Compound & Space group & System & Functional & Remark & Result \\
\hline
alpha-quartz silica & - & F-vacancy pair (FO–VSi), charge -2, C1 symmetry, local vibrational mode: the only one, mainly a stretch of Si-F, in a phonon gap & HSE06 at r2SCAN's lattice & its lab check passed, but had no case like this & harmonic wavenumber 980 cm-1 \\
amorphous InGaZnO_x (In/Ga/Zn molar ratio 5/1/3) & - & O atom (bonded to 2 In and 2 Zn; 3.59 Å from the defect) at interstitial H (charge +1; as a hydroxyl; nearest metals Zn at 2.3 Å, Zn at 2.6 Å, In at 2.6 Å, In at 2.6 Å and Ga at 2.8 Å) & r²SCAN & not checked against measurements; a learned potential made the glass; without the cell's charged background, about 0.2 eV higher per unit of positive charge; with the core hole its sign may differ & initial-state O 1s binding-energy shift (relative to its element's mean in the defect-free film) 0.20 eV; initial-state O 1s binding-energy shift (relative to the same atom without the defect) 0.05 eV \\
amorphous La2O3 on amorphous SiO2 & - & O atom (bonded to 3 La at 2.28 to 2.31 Å; 5.7 Å into the amorphous La2O3 from the interface) in a stack & HSE06 ΔSCF & atoms' shifts narrowly missed their lab check; one small model of the interface & core-level O 1s binding-energy shift (relative to the mean line inside the amorphous La2O3) -0.37 eV \\
interstitial H in the Si4O5N2/Si(001) interface region & - & 0.9 Å into Si, measured from interface 2, 1 N bonds (q = +1), 1 Si bonds (q = -1) & HSE & one site in one model; one charge is only metastable; this method missed its lab check & transition level above valence band of Si (+1/0) 1.34 eV; transition level below conduction band of Si (+1/0) -0.21 eV; transition level above valence band of amorphous Si4O5N2 (+1/0) 3.55 eV; transition level below conduction band of amorphous Si4O5N2 (+1/0) 2.45 eV \\
Si–O bond breaking in Si(OH)3-OHf(OH)3 (a cluster representing hafnium silicate) via H3O⁺-assisted hydrolysis in water & - & 3 extra explicit H2O, [etchant] = 1 M, associative pathway & PBE0-D3(BJ)/SMD//B3LYP-D4 & this method missed its lab check; includes the metal's uptake of water; the metal may hold too few waters; forms with a further bridge, which can be much lower, were left out & Gibbs energy of the reactant complex relative to the separated reactants (25 °C) -46.0 kJ/mol; Gibbs energy of the first transition state relative to the separated reactants (Si-O forms, 25 °C) 30.1 kJ/mol; Gibbs energy of the first intermediate relative to the separated reactants (adduct, 25 °C) 20.5 kJ/mol; Gibbs energy of the second transition state relative to the separated reactants (H transfer, 25 °C) 18.5 kJ/mol; Gibbs energy of the second intermediate relative to the separated reactants (adduct, 25 °C) 9.2 kJ/mol; Gibbs energy of the third transition state relative to the separated reactants (Si-O breaks, 25 °C) 24.4 kJ/mol \\
fluorinated α-Al2O3(0001), with 15.3 bridging F per nm² & - & band of the skeletal bend at Al bonded to three F and three O (mixed with the symmetric Al-F stretch of F bonded to two Al; motion of the slab's own bonds; one mode per cell), 1.4 nm² cell & GGA-PBEsol & such values missed their lab check in r2SCAN+rVV10; less sure, as it couples to atoms that were held & harmonic wavenumber 726 cm-1 \\
bare (110) face of RuAl & - & surface Ru atom (bonded to 6 Al and 4 Ru, and to C and O of the adsorbate; 0.2 Å above the adsorbate-free surface's top heavy atom) beside intact adsorbed CO2, adsorbate coverage of 1.00 per nm² & RPBE ΔSCF on r2SCAN+rVV10 geometries & its lab check passed, but had no case like this; its calibration, in a metal, may not carry over & core-level Ru 3d5/2 binding energy (from the Fermi level, calibrated to one measured line) 279.12 eV \\
neutral Sc atom interacting with a neutral Hf atom in vacuum & - & lowest state found, referenced to the free atoms & scalar-relativistic ωB97M-V & not checked against measurements & interaction energy (0.3 Å apart) 8568.9 eV; interaction energy (0.35 Å apart) 5708.6 eV; interaction energy (0.4 Å apart) 3905.4 eV; interaction energy (0.45 Å apart) 2718.6 eV; interaction energy (0.5 Å apart) 1938.7 eV; interaction energy (0.6 Å apart) 1058.7 eV \\
SrF2(111) facet & - & reaction Sr(acnac)* + F* → Sr vacancy + SrF(acnac)(g) (acnac = 4-iminopent-2-en-2-olate) at a top Sr atom (originally bonded to 7 F), 1.29 nm² slab cell & HSE06-D3(BJ)//r2SCAN+rVV10 & not checked against measurements & desorption energy of the etch product 5.82 eV \\
product complex of the gas-phase reaction Si(CH3)3(NHSi(CH3)3) + Si(OH)(OSiH3)3 → Si(CH3)3(OSi(OSiH3)3) + Si(CH3)3(NH2) & - & singlet; second reactant: a molecular model of a lone silanol; surface modeled: silica & ωB97X-D3(BJ) & - & H-N distance (bond that the reaction forms) 1.01 Å; H-N Mayer bond order (bond that the reaction forms) 0.94 \\
amorphous Si3N4 surface with 4.3 NH2 nm⁻² and 4.3 NH nm⁻² & - & reaction [C2H2N3]* + HfCl4 → Cl* + [C2H2N3]HfCl3 at a full inhibitor layer of 1,2,4-triazole (bound by triazole + NH2* → C2H2N3* + NH3; 3.4 per nm²), 1.16 nm² periodic slab, gas held at 10 Pa & transition-state theory on r2SCAN+rVV10 & not checked against measurements; its edge-sharing tetrahedra may be unusually reactive; one patch of a glass that a learned potential made; the slab has a lower form; with estimated vibrations & log10 of the prefactor of the reaction from the adsorbed state in s⁻¹ (250 °C) 12.8; log10 of the rate constant of the reaction from the adsorbed state in s⁻¹ (250 °C) -10.1 \\
a layer of atomic O on the Rh(111) surface & - & 10.6 O atoms/nm² & r2SCAN+rVV10 on rescaled rev-vdW-DF2 geometries & the same calculation in rev-vdW-DF2 missed its lab check on pure metals; the slab may have a lower magnetic state & mean adsorption energy per O atom (O taken from gaseous H2O minus H2, negative if exothermic) 0.66 eV \\
gaseous benzotriazole & - & C atom (bonded to H and 2 C; C-C 1.38 to 1.39 Å), gas phase, single molecule & r2SCAN on r2SCAN+rVV10 geometries & - & Bader charge of C (ground state) -0.10 e; Bader charge of C (with the core hole, counting its charge) -1.24 e \\
Si–O bond cleavage in SiF3-OGe(OH)3 (a cluster model of SiGe oxide) by aqueous OH⁻ & - & 3 extra explicit H2O, [etchant] = 1 M, associative pathway & r2SCAN-D4/SMD//B3LYP-D4 & this method missed its lab check & Gibbs energy barrier at 25 °C (largest rise from the reactants or any minimum reached first) 65.8 kJ/mol; log10 of the Eyring rate per bond in s⁻¹ (25 °C, 1 mol/L of etchant) 1.3 \\
gas-phase dissociative ionization e⁻ + SnH2(thf) → SnH(thf) + H⁺ + 2 e⁻ & - & thf: tetrahydrofuran & r2SCAN-D4//ωB97X-D3(BJ) & not checked against measurements & thermochemical threshold energy at 0 K 16.30 eV \\
reaction Al(N(CH3)2)2* → Al(N(CH3)2)* + N(CH3)2* on Al-terminated Al3Ti(110) & - & - & RPBE//rev-vdW-DF2 & - & activation barrier from the adsorbed reactant 1.12 eV \\
amorphous HfO2 with 6.7 OH per nm² & - & dichlorobis(cyclopentadienyl)hafnium adsorbed on a full inhibitor layer of (dimethylamino)trimethylsilane (bound by SiMe3(NMe2) + H* → SiC3H9* + C2H7N; 2.5 per nm²), 1.19 nm² cell & r2SCAN+rVV10 & one patch of a glass that a learned potential made & shortest distance from the molecule's H to an inhibitor's H 2.11 Å; height of the precursor's Hf above the undisturbed layer's top heavy atom 0.4 Å; net Bader charge of the adsorbed molecule 0.00 e \\
In_2 on H-terminated Si(100)-(2×1), one H per dimer atom & - & minimum-energy configuration found, non-reacted with the surface & GGA-PBEsol & the same calculation in r2SCAN+rVV10 missed its lab check; rests on an intact structure that is metastable against reacting with the surface; the flat form isn't level & binding energy per atom against isolated adatoms (positive if bound) 0.09 eV; energy to detach one atom as an isolated adatom 0.18 eV; binding energy per atom against free atoms (positive if bound) 1.54 eV \\
reaction AlH(Me-amd)* → AlH* + Me-amd* on Al-terminated θ-CuAl2(001) & - & Me-amd: N,N'-dimethylacetamidinate & rev-vdW-DF2 & this method missed its lab check & activation barrier from the adsorbed reactant 0.54 eV \\
gas-phase ion-pair formation e⁻ + Ni(CO)2(SMe2) → Ni(CO)2⁻ + Me2S⁺ + e⁻ & - & - & ωB97M-V//ωB97X-D3(BJ) & not checked against measurements; the double hybrid and the other functionals disagree & thermochemical threshold energy at 0 K 9.17 eV \\
reaction Ru(cyclo[C(C(CH3)2)CHCHC(CH3)CHCH])* → Ru* + cyclo[C(C(CH3)2)CHCHC(CH3)CHCH]* on Ru(0001) & - & - & RPBE//rev-vdW-DF2 & this method puts whole depositions too far uphill & reaction energy (each species adsorbed separately) -0.35 eV \\
CH3 adsorbed on the hydrogen-terminated Si0.5Ge0.5(100) surface with a (2×1) dimer reconstruction and a single H on each dimer atom & - & coverage 0.82 per nm², reacted: CH4 (with H from the surface, unbound) & ωB97M-V//r2SCAN+rVV10 & not checked against measurements; one random arrangement of the alloy; other products may be lower & reactive adsorption energy from the gas (negative if exothermic) -1.70 eV \\
hydroxylated monoclinic ZrO2(-111), with 4.5 bridging OH per nm² & - & reaction O-H* + MoO2Cl2 → O-MoO2Cl* + HCl at a full inhibitor layer of butanal (bound by butanal + H* → C4H9O*; 3.0 per nm²), less one molecule per cell,, 1.33 nm² cell, gas at 10 Pa & transition-state theory on r2SCAN+rVV10 & not checked against measurements; from a constrained structure, not a true saddle; other bonds change too; the products lie above the transition state; with estimated vibrations & log10 of the net rate per site in s⁻¹, ignoring competing reactions (250 °C) 3.8; log10 of the net rate per site in s⁻¹, ignoring competing reactions (400 °C) 4.2; log10 of the net rate per site in s⁻¹, ignoring competing reactions (550 °C) 4.1 \\
the intermediate in the aqueous cleavage of the Si-O bond of Si(CH3)2(OH)-OSi(OH)3 (a cluster model of a low-k organosilicate) by acid hydrolysis with H3O⁺ & - & 3 further explicit waters, etchant at 1 mol/L, associative path; at this point: adduct & B3LYP-D4/C-PCM & - & Si-O distance (bond to the leaving group) 1.932 Å \\
a-InGaZnO4 (low density, 5.24 g/cc) & - & In atom (bonded to 5 O at 2.05 to 2.38 Å), defect-free, melt-quenched sample 2 & r2SCAN with semicore states & such values missed their lab check, which had only other elements; a learned potential made the glass & quadrupole coupling C_Q of ¹¹⁵In -237 MHz \\
aqueous Si(NH2)3-CH2SiH3 + OH⁻ reaction (Si–C cleavage, SiCN cluster model) & - & 3 extra explicit H2O, [etchant] = 1 M, associative pathway & LC-ωPBE-D3(BJ)/SMD//B3LYP-D4 & this method missed its lab check & Gibbs energy of the reactant complex relative to the separated reactants (25 °C) 28.6 kJ/mol; Gibbs energy of the first transition state relative to the separated reactants (Si-O forms, 25 °C) 73.4 kJ/mol; Gibbs energy of the intermediate relative to the separated reactants (adduct, 25 °C) 56.4 kJ/mol; Gibbs energy of the second transition state relative to the separated reactants (Si-C breaks and H transfer, 25 °C) 120.1 kJ/mol; Gibbs energy of the product complex relative to the separated reactants (25 °C) -70.1 kJ/mol \\
YRh3B2 & P6/mmm & r2SCAN structure & HSE & - & mean Fermi velocity 6.84 ×10⁵ m/s \\
A-lanthana & - & Zn dopant on a La site (ZnLa), spin magnetic moments of 1 and 0 μB in charge states 0 and -1, respectively & HISS & the same atoms are lower as another defect; such values missed their lab check & relaxation energy (charge 0, from the geometry of charge -1) 1.14 eV; Huang Rhys factor (charge 0, from the geometry of charge -1) 41; effective phonon energy (charge 0, along the 0/-1 configuration coordinate) 23 meV; relaxation energy (charge -1, from the geometry of charge 0) 1.25 eV; Huang Rhys factor (charge -1, from the geometry of charge 0) 42; effective phonon energy (charge -1, along the 0/-1 configuration coordinate) 25 meV \\
reaction Ti(CH3)2Cp2(g) + Si2Cl6(g) + 7 H2(g) → TiSi2(s) + 6 C2H4(g) + 6 HCl(g) & - & - & RPBE//rev-vdW-DF2 & this method missed its lab check, putting depositions too far uphill & electronic reaction energy 3.67 eV; reaction free energy with each gas at 1 bar (200 °C) 1.20 eV; reaction free energy with each gas at 1 bar (300 °C) 0.59 eV; reaction free energy with each gas at 1 bar (400 °C) 0.02 eV \\
H loss from CH3* to give CH2* and H* on the Si-terminated (210) facet of TiSi (axis convention b < c < a) & - & - & rev-vdW-DF2 & not checked against measurements & reaction energy (each species adsorbed separately) 0.00 eV \\
pseudomorphic Mo on Al(111) & - & - & RPBE & the same calculation in r2SCAN+rVV10 missed its lab check on wetting & energy per atom to add monolayer 1 from the unstrained bulk metal (negative if it wets) 0.91 eV; energy per atom to add monolayer 2 from the unstrained bulk metal 0.06 eV; energy per atom to add monolayer 3 from the unstrained bulk metal 0.33 eV; change in surface energy from the first monolayer, against the bulk metal 2.05 J/m²; binding energy per atom of the first monolayer against free atoms (positive if bound) 4.74 eV; energy per atom to bury the first monolayer under the substrate's top layer -0.99 eV \\
gas-phase ion-pair formation e⁻ + TeHPh → TePh⁺ + H⁻ + e⁻ & - & - & CCSD(T)//ωB97X-D3(BJ) & not checked against measurements & thermochemical threshold energy at 0 K 9.90 eV \\